Task: estimate the r2SCAN+rVV10 result for the etch step (*O)2SiF2 + Cl(g) → (*O)SiClF2 + *O• (Cl• breaking the Si-O back bond, from the Si side; once the site has reacted with 1 HF) on α-cristobalite SiO2(101) with 4.9 F per nm² (1.63 nm² cell) (remark: not checked against measurements; without the halogen atom's spin-orbit coupling).
Answer: initial-state adsorption energy E<sub>ads</sub> (negative values indicate binding) -0.24 eV and reaction energy referenced to the separated reactants 0.86 eV